DFT results

TiMnRhGe, (110) film, about 13 Å thick by GGA-PBEsol → largest spin moment on one atom 2.668 μB
CuCNS in P63mc, Al substituting for Cu, 1 in 18 by GGA-PBEsol → net spin moment of the cell 2 μB, largest spin moment on one atom 0.100 μB
Mg4RhCu3 in P4/mmm by r²SCAN → density of states within about 0.4 eV of the Fermi level 0.381 states/eV per atom
CrCuAl in P4/nmm by HSE12s → density of states within about 0.2 eV of the Fermi level 0.285 states/eV per atom
monoclinic Ni-Cu-In compound Ni5Cu3In4 in P2/m, No. 10, Ge_In defect (next to 3 Cu and 7 Ni), 1 out of 8 by r²SCAN → density of states within about 0.4 eV of the Fermi level 0.486 states/eV per atom
orthorhombic tantalum iridium silicide TaIrSi in Pnma, No. 62, substitutional vanadium impurity at the Ta site, 1 out of 8 by HSE12 → density of states within about 0.4 eV of the Fermi level 0.153 states/eV per atom
L10 AuCu in P4/mmm, Sn substituting for Au, 1 in 16 by BEEF-vdW (remark: doubtful: it includes the strain energy of another functional's geometry) → substitution energy 0.16 eV
tetragonal Mg-Y-Ag compound MgY3Ag4 in P4/mmm, No. 123, neutral V_Mg defect, supercell of 32 atoms by LDA → density of states within about 0.4 eV of the Fermi level 0.781 states/eV per atom
K3ScTa2O9 in P-3m1, Zr substituting for Ta, 1 in 6 by vdW-DF3-opt2 → density of states within about 0.4 eV of the Fermi level 0.643 states/eV per atom
tetragonal lanthanum oxide La2O in P4/mmm, No. 123, (110)-oriented surface, 10.2 Å thin film by r²SCAN+SOC → density of states within about 0.2 eV of the Fermi level 0.965 states/eV per atom
NaAuO2 in Cmcm, (100) surface, 7.2 Å film by HISS → electron affinity 2.70 eV
tetragonal Ti-Mo-Sn compound TiMoSn in I4/mmm, No. 139, (110)-oriented surface, 6.7 Å thin film by SCAN+rVV10 (remark: doubtful: it includes the strain energy of another functional's geometry) → surface energy 1.87 J/m2
monoclinic Ba6S5Te in C2/m, No. 12, Bi_Te defect, 1 out of 4 by r²SCAN+D3(BJ)-ATM → net spin moment of the cell 1 μB, largest spin moment on one atom 0.565 μB
TiNbCN in C2/m, (001) surface, 15.5 Å film by HSE → calculated band gap 0.00 eV
MnSi2 in I4/mmm by PBEsol+DMFT → largest lasting moment of a d shell in the paramagnet 0.822 μB, largest instantaneous moment of a d shell 1.930 μB
monoclinic ordered Hf0.5Ti1.5NbC3 in C2/m, No. 12, neutral V_C defect (site 2 of 2), 36-site supercell, all Δμ = 0 relative to the elemental phases by r²SCAN+SOC (remark: doubtful: it includes the strain energy of another functional's geometry) → formation energy 0.80 eV
tetragonal Sc-Ag-In compound Sc5Ag4In in P4/mmm, No. 123, (110)-oriented surface, 7.2 Å thin film by HSEsol → calculated band gap 0.00 eV
hexagonal Mg-Pt-Sn compound Mg2PtSn in P6_3/mmc, No. 194 by GGA-PBEsol → formation energy -0.58 eV/atom
cubic W-Mn-Ga compound WMn2Ga in Fm-3m, No. 225, (110)-oriented surface, 4.1 Å thin film by r²SCAN → net magnetic moment 1.32 μB/atom
rutile iridium(IV) oxide, (100)-oriented surface, 6.7 Å thin film by GGA-PBEsol → surface energy 2.23 J/m2
L10 VIr in P4/mmm by MS-PBEl → density of states within about 0.4 eV of the Fermi level 1.021 states/eV per atom
CaAg3Ga3 in P21/m, (010) surface, 4.4 Å film by HSE12s → calculated band gap 0.00 eV
trigonal ordered Hf0.5Zr0.25Ti0.25S2 in P3m1, No. 156 by r²SCAN+D3(BJ) → lattice constant a 3.592 Å, lattice constant c 23.26 Å
tetragonal ordered Hf2Ge0.5Si0.5 in P4/mcc, No. 124, Ti_Hf defect, 1 out of 16 by r²SCAN+SOC (remark: doubtful: it includes the strain energy of another functional's geometry) → substitution energy 0.29 eV